{"compound": "In₂Pt₂YLi₃", "space_group": "R3m", "method": "DFT (PBEsol)", "bulk elastic modulus [GPa]": 81}
{"compound": "BaIn4O7", "space_group": "C2/c", "method": "DFT (r2SCAN)", "bulk elastic modulus [GPa]": 66}
{"compound": "TaCsAs₂", "space_group": "C2/c", "method": "DFT (r2SCAN)", "bulk elastic modulus [GPa]": 14}
{"compound": "Sr3SiO5", "space_group": "P63mc", "method": "DFT (r2SCAN)", "bulk elastic modulus [GPa]": 90}
{"compound": "sodium metazirconate", "space_group": "Fddd", "method": "DFT (r2SCAN)", "bulk elastic modulus [GPa]": 99}
{"compound": "AgPt₅P", "space_group": "P4/mmm", "method": "DFT (r2SCAN)", "bulk elastic modulus [GPa]": 222}
{"compound": "BaSr2La2YTe6", "space_group": "R-3m", "method": "r2SCAN+rVV10", "bulk elastic modulus [GPa]": 45}
{"compound": "ZrAlTe₂", "space_group": "P-3m1", "method": "DFT (r2SCAN)", "bulk elastic modulus [GPa]": 32}